Calculated properties

1. triclinic ZnC2N3 (P-1): optB86b-vdW density 2.58 g/cm³, energy above competing phases 365 meV/atom
2. orthorhombic Na2Au (Pnma): DFT-r2SCAN share of sunlight that a flat surface absorbs 34 %, plasmonic quality −ε1/ε2 at 633 nm 1.58, reflectance at 633 nm 71 %, transmittance of daylight through a film 10 nm thick 65 %
3. ThGeTe4 (Cmc21): rev-vdW-DF2 density 6.80 g/cm³, energy above competing phases 35 meV/atom
4. CsScO2 (P63/mmc), carriers: electrons: full matrix elements in PBEsol, on HSE06's bands electron mobility from full matrix elements 72 cm²/(V s)
5. orthorhombic LuYSc2O6 (Pmc2_1): DFT-r2SCAN density 6.19 g/cm³, energy above competing phases 30 meV/atom, cohesive energy 7.19 eV/atom
6. rhombohedral Ca2ZnAl3 (R-3m), wavelength: 555, thickness: 10: PBEsol, from the optical spectrum plasma energy of the free electrons 5.97 eV
7. tetragonal Rb2SeI2Cl4 (I4/m): r2SCAN+rVV10 computed band gap 1.60 eV
8. orthorhombic ordered Sr1.5Ca0.5TlN (Amm2): DFT-r2SCAN share of sunlight that a flat surface absorbs 52 %, plasmonic quality −ε1/ε2 at 633 nm 0.00, reflectance at 633 nm 45 %, transmittance of daylight through a film 10 nm thick 46 %
9. rhombohedral MgAl2Te4 (R-3m): r2SCAN+rVV10 density 4.51 g/cm³, energy above competing phases 33 meV/atom, cohesive energy 3.42 eV/atom
10. orthorhombic Ce2IrN3 (Immm): DFT-r2SCAN volume 14.1 Å³/atom
11. LiVPO4 (Pnma): harmonic phonons (r2SCAN+U, with PBEsol+U's Born charges) lowest optical phonon at Γ (negative if imaginary) by r2SCAN+U 115 cm⁻¹, highest phonon at Γ without the LO shift by r2SCAN+U 1143 cm⁻¹, lowest phonon among the waves that double the cell (negative if imaginary) by r2SCAN+U 65 cm⁻¹, most imaginary phonon (negative, or 0 if there is none) by r2SCAN+U 0 cm⁻¹, top of the phonon spectrum by r2SCAN+U 1170 cm⁻¹, mean phonon frequency by r2SCAN+U 470 cm⁻¹
12. orthorhombic MoZn9 (Cmmm): DFT-r2SCAN net moment 0.00 μB/atom